Relaxed structures from a DFT study of cyclo[CH2CH2CH2CH2CH2CH2CH2CH2] adsorbed on Al/Cu-terminated θ-CuAl2(101)

They can include metastable forms and reference structures, such as a clean host or a free molecule. Learned potentials proposed many of the starting structures, and made any amorphous part.

A slab (Al48C8Cu24H16), relaxed in rev-vdW-DF2 with the first 30 atoms held:
96
Lattice="12.0884 0 0 -3.0221 11.6434 0 0 0 25" pbc="T T F"
Al 3.979 2.763 6
Al 10.023 2.763 6
Al 0.957 6.644 6
Al 7.001 6.644 6
Al -2.065 10.525 6
Al 3.979 10.525 6
Cu 0 1.254 6.348
Cu 6.044 1.254 6.348
Cu 3.022 5.135 6.348
Cu 9.066 5.135 6.348
Cu 0 9.016 6.348
Cu 6.044 9.016 6.348
Al 0.957 3.626 6.696
Al 7.001 3.626 6.696
Al 3.979 7.507 6.696
Al 10.023 7.507 6.696
Al 0.957 11.388 6.696
Al 7.001 11.388 6.696
Al 2.065 1.235 7.896
Al 8.11 1.235 7.896
Al -0.957 5.116 7.896
Al 5.088 5.116 7.896
Al 2.065 8.997 7.896
Al 8.11 8.997 7.896
Cu 3.022 3.607 8.244
Cu 9.066 3.607 8.244
Cu 0 7.488 8.244
Cu 6.044 7.488 8.244
Cu 3.022 11.369 8.244
Cu 9.066 11.369 8.244
Al 5.072 2.084 8.591
Al 11.117 2.085 8.592
Al 2.048 5.963 8.592
Al 8.092 5.963 8.591
Al -0.972 9.844 8.592
Al 5.069 9.842 8.589
Al 7.006 11.331 9.747
Al 0.968 3.567 9.761
Al 7.012 3.565 9.759
Al 3.989 7.445 9.759
Al 10.034 7.442 9.757
Al 0.968 11.33 9.752
Cu 3.01 2.043 10.148
Cu 9.054 2.043 10.148
Cu 6.031 5.921 10.149
Cu 3.011 9.803 10.145
Cu 9.055 9.804 10.147
Cu -0.013 5.922 10.15
Al 0.964 0.497 10.51
Al 7.009 0.494 10.505
Al 3.987 4.375 10.508
Al 10.032 4.374 10.509
Al 0.97 8.252 10.509
Al 7.008 8.252 10.502
Al -0.989 9.758 11.636
Al 5.044 1.995 11.654
Al 11.087 1.994 11.659
Al 2.023 5.876 11.656
Al 8.067 5.877 11.655
Al 5.044 9.757 11.651
Cu 3.047 0.426 12.034
Cu 9.085 0.427 12.033
Cu 0.022 4.305 12.039
Cu 6.067 4.305 12.036
Cu 3.046 8.188 12.036
Cu 9.089 8.188 12.028
Al 1.669 2.522 12.349
Al 7.71 2.518 12.349
Al 4.69 6.401 12.347
Al 1.68 10.292 12.333
Al 7.701 10.284 12.315
Al -1.357 6.399 12.35
H -2.564 11.406 14.463
H -1.342 9.61 14.573
H 0.312 9.199 14.983
H 8.73 8.842 15.077
H 0.092 11.559 15.068
H 11.776 1.032 15.397
C -0.63 9.582 15.42
H 7.257 10.841 15.382
C 0.165 0.041 15.495
H -1.16 7.577 15.934
C -0.375 11.009 15.907
C 8.156 10.72 16.015
C 8.483 9.221 16.087
C 1.425 0.178 16.373
H 1.731 1.237 16.398
C -1.119 8.557 16.444
H 7.55 8.703 16.367
H 0.38 10.992 16.714
H 7.853 11.056 17.024
C 9.593 8.819 17.079
H -0.365 8.451 17.244
H -1.855 11.568 17.414
H 9.294 7.896 17.601
H -2.414 9.586 17.866

A slab (Al48C8Cu24H16), relaxed in rev-vdW-DF2 with the first 30 atoms held:
96
Lattice="12.0884 0 0 -3.0221 11.6434 0 0 0 25" pbc="T T F"
Al 3.979 2.763 6
Al 10.023 2.763 6
Al 0.957 6.644 6
Al 7.001 6.644 6
Al -2.065 10.525 6
Al 3.979 10.525 6
Cu 0 1.254 6.348
Cu 6.044 1.254 6.348
Cu 3.022 5.135 6.348
Cu 9.066 5.135 6.348
Cu 0 9.016 6.348
Cu 6.044 9.016 6.348
Al 0.957 3.626 6.696
Al 7.001 3.626 6.696
Al 3.979 7.507 6.696
Al 10.023 7.507 6.696
Al 0.957 11.388 6.696
Al 7.001 11.388 6.696
Al 2.065 1.235 7.896
Al 8.11 1.235 7.896
Al -0.957 5.116 7.896
Al 5.088 5.116 7.896
Al 2.065 8.997 7.896
Al 8.11 8.997 7.896
Cu 3.022 3.607 8.244
Cu 9.066 3.607 8.244
Cu 0 7.488 8.244
Cu 6.044 7.488 8.244
Cu 3.022 11.369 8.244
Cu 9.066 11.369 8.244
Al 5.07 2.082 8.591
Al 11.114 2.081 8.588
Al 2.048 5.963 8.592
Al 8.096 5.965 8.591
Al -0.974 9.845 8.591
Al 5.072 9.846 8.592
Al 0.963 3.567 9.754
Al 7.013 3.566 9.751
Al 3.987 7.449 9.753
Al 10.035 7.447 9.76
Al 0.967 11.326 9.756
Al 7.012 11.328 9.759
Cu 9.055 2.041 10.145
Cu -0.013 5.924 10.149
Cu 6.033 5.924 10.145
Cu 3.01 9.804 10.148
Cu 9.053 9.804 10.149
Cu 3.007 2.044 10.151
Al 0.962 0.491 10.504
Al 7.015 0.489 10.509
Al 3.985 4.378 10.51
Al 10.031 4.375 10.507
Al 0.966 8.256 10.507
Al 7.009 8.257 10.507
Al 5.056 1.994 11.63
Al 11.085 1.994 11.652
Al 2.023 5.877 11.657
Al 8.067 5.877 11.654
Al -0.999 9.757 11.653
Al 5.044 9.755 11.657
Cu 3.043 0.425 12.031
Cu 9.088 0.424 12.037
Cu 0.019 4.308 12.034
Cu 6.07 4.308 12.027
Cu 3.042 8.188 12.036
Cu 9.088 8.187 12.035
Al 1.648 2.512 12.334
Al 7.724 2.529 12.336
Al -1.356 6.401 12.349
Al 4.699 6.417 12.332
Al 1.665 10.281 12.345
Al 7.71 10.282 12.348
H 3.732 3.612 14.369
H 5.365 2.203 14.589
H 5.596 0.526 15.041
H 3.272 0.956 14.997
H 6.284 4.159 15.117
H 2.471 4.496 15.215
H 4.428 5.82 15.315
C 5.282 1.506 15.445
C 3.405 3.931 15.379
C 3.814 1.396 15.856
C 4.431 4.917 15.955
H 7.298 1.861 16.062
C 5.885 4.451 16.107
H 2.008 2.494 16.204
C 3.091 2.698 16.251
H 6.475 5.332 16.409
C 6.292 1.916 16.517
H 3.716 0.664 16.679
H 4.066 5.255 16.944
C 6.121 3.318 17.126
H 6.286 1.167 17.329
H 3.294 2.946 17.305
H 7.033 3.536 17.704
H 5.303 3.315 17.865

A slab (Al48C8Cu24H16), relaxed in rev-vdW-DF2 with the first 30 atoms held:
96
Lattice="12.0884 0 0 -3.0221 11.6434 0 0 0 25" pbc="T T F"
Al 3.979 2.763 6
Al 10.023 2.763 6
Al 0.957 6.644 6
Al 7.001 6.644 6
Al -2.065 10.525 6
Al 3.979 10.525 6
Cu 0 1.254 6.348
Cu 6.044 1.254 6.348
Cu 3.022 5.135 6.348
Cu 9.066 5.135 6.348
Cu 0 9.016 6.348
Cu 6.044 9.016 6.348
Al 0.957 3.626 6.696
Al 7.001 3.626 6.696
Al 3.979 7.507 6.696
Al 10.023 7.507 6.696
Al 0.957 11.388 6.696
Al 7.001 11.388 6.696
Al 2.065 1.235 7.896
Al 8.11 1.235 7.896
Al -0.957 5.116 7.896
Al 5.088 5.116 7.896
Al 2.065 8.997 7.896
Al 8.11 8.997 7.896
Cu 3.022 3.607 8.244
Cu 9.066 3.607 8.244
Cu 0 7.488 8.244
Cu 6.044 7.488 8.244
Cu 3.022 11.369 8.244
Cu 9.066 11.369 8.244
Al 5.071 2.083 8.591
Al 11.114 2.082 8.588
Al 2.05 5.965 8.591
Al 8.095 5.966 8.591
Al -0.975 9.844 8.591
Al 5.072 9.846 8.592
Al 0.961 3.569 9.75
Al 7.013 3.567 9.751
Al 3.989 7.45 9.756
Al 10.034 7.447 9.759
Al 0.967 11.325 9.752
Al 7.012 11.328 9.759
Cu 3.006 2.045 10.149
Cu 9.056 2.042 10.146
Cu -0.013 5.925 10.15
Cu 6.032 5.925 10.146
Cu 3.01 9.804 10.149
Cu 9.053 9.804 10.149
Al 0.961 0.492 10.504
Al 7.018 0.488 10.507
Al 3.986 4.38 10.509
Al 10.031 4.375 10.507
Al 0.965 8.255 10.506
Al 7.008 8.258 10.508
Al 5.058 1.997 11.62
Al 11.086 1.995 11.654
Al 2.023 5.876 11.658
Al 8.069 5.879 11.652
Al -0.999 9.757 11.654
Al 5.044 9.757 11.658
Cu 3.044 0.426 12.024
Cu 9.089 0.425 12.037
Cu 0.018 4.309 12.034
Cu 6.073 4.309 12.028
Cu 3.042 8.188 12.035
Cu 9.088 8.188 12.035
Al 1.654 2.522 12.325
Al 7.723 2.528 12.338
Al -1.355 6.403 12.349
Al 4.695 6.412 12.339
Al 1.662 10.278 12.342
Al 7.712 10.284 12.349
H 3.889 2.769 14.422
H 5.567 1.376 14.517
H 3.596 4.466 14.742
H 2.922 0.835 14.945
H 5.911 4.044 15.011
C 3.859 3.514 15.241
H 1.725 10.862 15.47
H 6.699 0.558 15.578
C 5.747 1.117 15.579
H 1.782 3.184 15.624
C 5.263 3.668 15.825
C 3.193 0.606 15.995
C 4.657 0.15 16.059
C 2.726 3.158 16.202
H -0.449 11.379 16.268
C 5.925 2.405 16.409
H 7.002 2.621 16.508
H 5.256 4.461 16.594
C 2.815 1.793 16.905
H 2.632 3.952 16.965
H 1.864 11.508 17.103
H 1.83 1.597 17.361
H 5.569 2.224 17.436
H 3.521 1.844 17.75

A slab (Al48C8Cu24H16), relaxed in rev-vdW-DF2 with the first 30 atoms held:
96
Lattice="12.0884 0 0 -3.0221 11.6434 0 0 0 25" pbc="T T F"
Al 3.979 2.763 6
Al 10.023 2.763 6
Al 0.957 6.644 6
Al 7.001 6.644 6
Al -2.065 10.525 6
Al 3.979 10.525 6
Cu 0 1.254 6.348
Cu 6.044 1.254 6.348
Cu 3.022 5.135 6.348
Cu 9.066 5.135 6.348
Cu 0 9.016 6.348
Cu 6.044 9.016 6.348
Al 0.957 3.626 6.696
Al 7.001 3.626 6.696
Al 3.979 7.507 6.696
Al 10.023 7.507 6.696
Al 0.957 11.388 6.696
Al 7.001 11.388 6.696
Al 2.065 1.235 7.896
Al 8.11 1.235 7.896
Al -0.957 5.116 7.896
Al 5.088 5.116 7.896
Al 2.065 8.997 7.896
Al 8.11 8.997 7.896
Cu 3.022 3.607 8.244
Cu 9.066 3.607 8.244
Cu 0 7.488 8.244
Cu 6.044 7.488 8.244
Cu 3.022 11.369 8.244
Cu 9.066 11.369 8.244
Al 5.068 2.081 8.59
Al 11.116 2.083 8.591
Al 2.051 5.964 8.592
Al 8.091 5.964 8.591
Al -0.973 9.846 8.591
Al 5.069 9.845 8.591
Al 10.029 7.451 9.749
Al 0.97 3.565 9.755
Al 7.007 3.567 9.752
Al 3.99 7.447 9.76
Al 0.967 11.328 9.759
Al 7.011 11.326 9.755
Cu 3.008 2.041 10.148
Cu 9.052 2.043 10.148
Cu -0.012 5.923 10.145
Cu 6.03 5.924 10.148
Cu 3.007 9.803 10.149
Cu 9.053 9.805 10.149
Al 0.97 0.489 10.508
Al 7.004 0.492 10.501
Al 3.985 4.374 10.506
Al 10.028 4.378 10.514
Al 0.964 8.257 10.506
Al 7.007 8.257 10.506
Al 11.096 1.993 11.633
Al 5.04 1.994 11.653
Al 2.023 5.878 11.652
Al 8.067 5.879 11.652
Al -1.002 9.753 11.656
Al 5.042 9.756 11.653
Cu 3.043 0.422 12.037
Cu 9.083 0.423 12.025
Cu 0.023 4.309 12.032
Cu 6.063 4.308 12.031
Cu 3.043 8.186 12.035
Cu 9.081 8.191 12.036
Al 1.669 2.518 12.343
Al 7.693 2.51 12.329
Al -1.342 6.431 12.323
Al 4.689 6.401 12.349
Al 1.666 10.28 12.347
Al 7.706 10.282 12.348
H 9.413 4.002 14.411
H 10.553 2.288 14.45
H -0.252 4.36 14.772
H 8.47 5.344 15.023
H 11.385 0.903 15.123
C 9.07 4.476 15.349
H 8.876 0.864 15.408
C 10.822 1.808 15.409
H 7.401 3.097 15.402
C -0.47 4.247 15.854
H 10.463 6.037 15.895
H 0.706 2.475 15.993
C 9.551 1.346 16.14
C 8.127 3.533 16.114
C 10.296 4.974 16.139
C -0.341 2.756 16.198
H 0.338 4.789 16.375
H 7.529 4.145 16.811
H 9.839 0.552 16.852
C 8.777 2.409 16.924
H 10.078 4.953 17.222
H -0.479 2.603 17.283
H 7.979 1.897 17.488
H 9.437 2.848 17.692

A slab (Al48C8Cu24H16), relaxed in rev-vdW-DF2 with the first 30 atoms held:
96
Lattice="12.0884 0 0 -3.0221 11.6434 0 0 0 25" pbc="T T F"
Al 3.979 2.763 6
Al 10.023 2.763 6
Al 0.957 6.644 6
Al 7.001 6.644 6
Al -2.065 10.525 6
Al 3.979 10.525 6
Cu 0 1.254 6.348
Cu 6.044 1.254 6.348
Cu 3.022 5.135 6.348
Cu 9.066 5.135 6.348
Cu 0 9.016 6.348
Cu 6.044 9.016 6.348
Al 0.957 3.626 6.696
Al 7.001 3.626 6.696
Al 3.979 7.507 6.696
Al 10.023 7.507 6.696
Al 0.957 11.388 6.696
Al 7.001 11.388 6.696
Al 2.065 1.235 7.896
Al 8.11 1.235 7.896
Al -0.957 5.116 7.896
Al 5.088 5.116 7.896
Al 2.065 8.997 7.896
Al 8.11 8.997 7.896
Cu 3.022 3.607 8.244
Cu 9.066 3.607 8.244
Cu 0 7.488 8.244
Cu 6.044 7.488 8.244
Cu 3.022 11.369 8.244
Cu 9.066 11.369 8.244
Al 5.071 2.083 8.591
Al 11.113 2.081 8.588
Al 2.049 5.965 8.592
Al 8.095 5.965 8.591
Al -0.975 9.844 8.591
Al 5.072 9.845 8.592
Al 0.961 3.569 9.75
Al 7.013 3.567 9.752
Al 3.989 7.449 9.757
Al 10.034 7.447 9.759
Al 0.967 11.325 9.752
Al 7.012 11.328 9.759
Cu 3.006 2.045 10.149
Cu 9.055 2.042 10.146
Cu -0.013 5.924 10.149
Cu 6.032 5.925 10.147
Cu 3.01 9.804 10.148
Cu 9.052 9.804 10.149
Al 0.961 0.492 10.503
Al 7.017 0.489 10.508
Al 3.986 4.379 10.509
Al 10.03 4.375 10.507
Al 0.965 8.254 10.506
Al 7.008 8.258 10.508
Al 5.056 1.997 11.623
Al 11.086 1.995 11.654
Al 2.022 5.875 11.658
Al 8.068 5.878 11.653
Al -1 9.757 11.653
Al 5.044 9.756 11.657
Cu 3.043 0.425 12.024
Cu 9.088 0.425 12.037
Cu 0.018 4.309 12.035
Cu 6.071 4.308 12.03
Cu 3.042 8.187 12.036
Cu 9.088 8.188 12.035
Al 1.653 2.521 12.324
Al 7.721 2.527 12.341
Al -1.355 6.403 12.349
Al 4.693 6.41 12.341
Al 1.661 10.277 12.341
Al 7.712 10.284 12.348
H 3.817 2.779 14.449
H 5.495 1.39 14.516
H 3.518 4.47 14.792
H 2.856 0.832 14.955
H 5.837 4.057 15.047
C 3.788 3.513 15.277
H 1.667 10.86 15.449
H 6.637 0.562 15.558
C 5.684 1.118 15.573
H 1.714 3.167 15.665
C 5.194 3.664 15.858
C 4.599 0.141 16.05
C 3.134 0.593 16
C 2.659 3.14 16.239
H -0.503 11.361 16.266
C 5.864 2.395 16.418
H 6.941 2.613 16.512
H 5.185 4.444 16.64
C 2.759 1.768 16.926
H 2.564 3.925 17.01
H 1.814 11.487 17.089
H 1.779 1.563 17.388
H 5.517 2.199 17.445
H 3.472 1.812 17.765
